Calculated properties

r²SCAN run on Fe2Ni (space group Cmcm) finished: site moments (Ni) = 0.93 μB
r²SCAN+U+rVV10 run on Rb3NaCr2Cl9 (space group P-3m1, #164) finished: site moments (Cr) = 3.11 μB
r²SCAN run on MoMn2Pt9 (space group P4/mmm) finished: site moments (Mo) = 0.65 μB, site moments (Mn) = 4.15 μB
r²SCAN run on V4Rh4Pd5 (space group I4/m, #87) finished: site moments (V) = 0.95 μB, site moments (Rh) = -0.21 μB